With transition-state theory on r2SCAN+rVV10, we obtain for the reaction Ru(tmm)(CO)3 → Ru(tmm)(CO)2* + CO* (Ru(tmm)(CO)3 = tricarbonyl(trimethylenemethane)ruthenium) at a full inhibitor layer of (dimethylamino)dimethyl(octyl)silane (bound by SiMe2(nOct)(NMe2) → SiC12H28N* + ½ H2; 1.9 per nm²) on bare Ru(0001) (1.57 nm² cell, gas at 10 Pa) (remark: not checked against measurements; from a constrained structure, not a true saddle; the rate leaves out the wait in a deeper state, so may be far too fast; the top may be a constrained point on the way into the layer; with estimated vibrations) a log10 of the net rate per site in s⁻¹ at 150 °C, ignoring competing reactions of 2.1, a log10 of the net rate per site in s⁻¹ at 250 °C, ignoring competing reactions of 1.4 and a log10 of the net rate per site in s⁻¹ at 350 °C, ignoring competing reactions of 1.0.

With optB88-vdW//r2SCAN+rVV10, we obtain for the reaction MoO2Cl2 → MoO2Cl* + Cl* at a full inhibitor layer of (dimethylamino)trimethylsilane (bound by SiMe3(NMe2) + F* → C2H6N* + SiC3H9F; 2.5 per nm²) on amorphous HfO2 surface with 6.7 F atoms per nm² (1.19 nm² of surface per supercell) (remark: not checked against measurements; from a constrained structure, not a true saddle; one patch of a glass that a learned potential made; the slab has a lower form) an E_TS relative to the separated reactants of -0.72 eV, an E_a from the adsorbed state of 0.49 eV and a change in transition-state energy due to the inhibitor (inhibited − uninhibited, most favorable site on each) of 0.04 eV.

Calculations on the reaction [C6H5N]H* + NiCp2 → [C6H5N]Ni(C5H5)* + CpH (NiCp2 = bis(cyclopentadienyl)nickel) at a full inhibitor layer of aniline (bound by aniline → C6H6N* + ½ H2; 4.5 per nm²), less one molecule per cell, on clean TiN(100) (1.78 nm² slab cell, gas phase at 10 Pa) with transition-state theory on rev-vdW-DF2//r2SCAN+rVV10 (remark: not checked against measurements; a spectator ligand has slipped on or left its metal; with estimated vibrations) yield an Arrhenius activation energy of the reaction from the adsorbed state at 250 °C of 3.00 eV, a log10(k/s⁻¹) from the adsorbed state at 250 °C of -16.0, a log10 k_r (reverse reaction, k_r in s⁻¹) at 250 °C of 8.4 and a log10 of the reaction probability per impingement at T = 250 °C of -27.9.

With transition-state theory on optB88-vdW//r2SCAN+rVV10, we obtain for tetrakis(dimethylamido)hafnium adsorbed on a full inhibitor layer of aniline (bound by aniline → C6H6N* + ½ H2; 3.9 per nm²), less one molecule per cell, on bare copper(100) (1.01 nm² slab cell, gas phase at 10 Pa) (remark: not checked against measurements; with estimated vibrations) a log10 θ_mol,eq (fractional, non-reactive) at 250 °C of -3.3.

Calculations on H2 adsorbed on a-Al2O3 (7.2 OH nm⁻²) bearing Ru(chd)(CO)2* from Ru(chd)(CO)3 → Ru(chd)(CO)2* + CO (1.11 nm² of surface per supercell) with transition-state theory on optB88-vdW//r2SCAN+rVV10 (remark: not checked against measurements; one patch of a glass that a learned potential made; the slab has a lower form) yield an Arrhenius parameter E_a of molecular desorption at 250 °C of 0.03 eV, a common logarithm of k_des in s⁻¹ for the molecularly adsorbed species leaving intact at 150 °C of 12.8, a common logarithm of k_des in s⁻¹ for the molecularly adsorbed species leaving intact at 250 °C of 12.9, a common logarithm of k_des in s⁻¹ for the molecularly adsorbed species leaving intact at 350 °C of 12.9 and a common logarithm of k_des in s⁻¹ for the molecularly adsorbed species leaving intact at 450 °C of 12.9.

Calculations on the reaction HfCl4 → HfCl3* + Cl* at a full inhibitor layer of pyridine (bound by pyridine → C5H4N* + ½ H2; 5.2 per nm²) on distorted cubic TaN(100), bare (1.54 nm² slab cell, gas phase at 10 Pa) with transition-state theory on rev-vdW-DF2//r2SCAN+rVV10 (remark: not checked against measurements; from a constrained structure, not a true saddle; the ideal slab's distortion is peculiar to this cell; the reference layer relaxed to a lower form; the top may be a constrained point on the way into the layer; with estimated vibrations) yield a log10 k_r (reverse reaction, k_r in s⁻¹) at 250 °C of 7.6.

With transition-state theory on r2SCAN+rVV10, we obtain for the reaction [C2H3O2]* + HfCl4 → Cl* + [C2H3O2]HfCl3* at a full inhibitor layer of acetic acid (bound by AcOH → C2H3O2* + ½ H2; 7.2 per nm²) on bare platinum(111) (1.67 nm² slab cell, gas phase at 10 Pa) (remark: not checked against measurements; an inhibitor lifts off the surface, over an unknown barrier; an unconfirmed saddle; includes a rearrangement of the surface; with estimated vibrations) a log10 k_r (reverse reaction, k_r in s⁻¹) at 250 °C of 2.2.

With transition-state theory on rev-vdW-DF2//r2SCAN+rVV10, we obtain for the reaction Mo(cht)(CO)2* + H2 → Mo(cht)(CO)2(H2) (which leaves the surface) on Cu2O(100) with 5.6 bridging OH per nm² (a model of copper's native oxide), carrying the product of Mo(cht)(CO)3 → Mo(cht)(CO)2* + CO (1.43 nm² cell, gas at 10 Pa) (remark: not checked against measurements; the reference surface relaxed to a lower form) an Arrhenius activation energy of the reaction from the adsorbed state at 250 °C of 0.80 eV, a log10(k/s⁻¹) from the adsorbed state at 250 °C of 3.8, a log10 k_r (reverse reaction, k_r in s⁻¹) at 250 °C of 8.5, an Arrhenius activation energy of the gaseous product's desorption step, 250 °C of 0.54 eV, a lg(k_des/s⁻¹) for gaseous product desorption, T = 250 °C of 12.4 and a log10 of the reaction probability per impingement at T = 250 °C of -8.8.

Calculations on H2O adsorbed on a full inhibitor layer of aniline (bound by aniline → C6H6N* + ½ H2; 2.7 per nm²) on bare W(110) (1.48 nm² cell) with rev-vdW-DF2//r2SCAN+rVV10 (remark: r2SCAN+rVV10 missed its lab check on layers' densities and losses) yield a ΔE_ads for the molecularly adsorbed state (negative = stable) of -0.35 eV.

Calculations on the reaction Co(C5H5)* + H2 → CoH* + CpH on a-SiO2/O-Co(C5H5)* with 4.1 OH nm⁻², formed via O-H* + CoCp2 → O-Co(C5H5)* + CpH (1.45 nm² of surface per supercell) with optB88-vdW//r2SCAN+rVV10 (remark: not checked against measurements; one patch of a glass that a learned potential made; the precursor's own reaction is doubtful; the slab has a lower form) yield a reaction energy from the separated reactants to the adsorbed products of -0.24 eV, an overall reaction energy, separated reactants to separated products of 2.26 eV and a gaseous product desorption energy of 2.51 eV.

With rev-vdW-DF2//r2SCAN+rVV10, we obtain for the reaction Ge-H* + MoOCl4 → Ge-MoOCl3* + HCl on H-terminated Ge(100)-(2×1), one H per surface dimer atom (1.28 nm² of surface per supercell) (remark: not checked against measurements) a reaction energy from the separated reactants to the adsorbed products of -0.46 eV, an overall reaction energy, separated reactants to separated products of -0.24 eV and a gaseous product desorption energy of 0.22 eV.

Calculations on the reaction Ru(EtCp)(dmpd) → C14H19Ru* + H* (by C-H scission; Ru(EtCp)(dmpd) = (2,4-dimethylpentadienyl)(ethylcyclopentadienyl)ruthenium) on bare Co(0001) (0.84 nm² cell) with RPBE//r2SCAN+rVV10 (remark: r2SCAN+rVV10 missed its lab check on barriers; crowded by its periodic images; the saddle may be that of another motion) yield an E_TS relative to the separated reactants of 2.01 eV.